Simulation summary

Formula; System; Theory; Remark; ⟨ECoN⟩ of Ti; ⟨d_bond⟩ of Ti [angstrom]; Mean QTAIM charge of Ti [e]; Mean bond-vector change far from the dopant atoms [angstrom]
a free-standing (010) film of 6 cation layers cut from polar orthorhombic (Pca21) ZrO2; polar axis c, 2×1 cell, bare, doped with 1 Ti for Zr per 54 Å² cell, dopants in the outermost cation layer; r2SCAN+rVV10; not checked against measurements; 4.3; 1.890; 2.27; 0.00